First-principles data

We ran HSE on Cd2OS (Pmmn) and found that its computed Eg is 1.16 eV. When the MoIr3Al2(110) surface (P4/mmm) (12.2 Å film) is calculated with r²SCAN, the mean distance to the closest neighbouring atom is 2.542 Å, the vertical distance between the film's topmost and bottommost nuclei is 10.61 Å and the minimum interatomic distance is 2.429 Å.